Calculated properties

r2SCAN meta-GGA gives an In atom (neighbours O at 2.06, 2.07, 2.07 and 2.13 Å; nearest metal In at 3.24 Å; 2.23 Å from the defect) at an O vacancy (charge +2; the missing O was bonded to 3 In; nearest metals In at 2.2 Å, In at 2.5 Å, Ga at 2.7 Å, Zn at 2.7 Å and Zn at 2.8 Å) in non-crystalline In–Ga–Zn oxide with [In]:[Ga]:[Zn] = 2:1:1 (remark: such values missed their lab check, which had only other elements; a learned potential made the glass; includes a lasting rearrangement of the glass) a quadrupole coupling C_Q of ¹¹⁵In of 225 MHz and a field-gradient asymmetry η of 0.80.
rev-vdW-DF2 gives SiH2Cl on Ni/Si-terminated NiSi(111) with preadsorbed Cp (1.9 nm⁻²) (1.54 nm² cell) a net Bader charge on the adsorbate of -0.21 e, a work function change on adsorption of 0.39 eV and a highest harmonic wavenumber of the adsorbate of 2134 cm-1.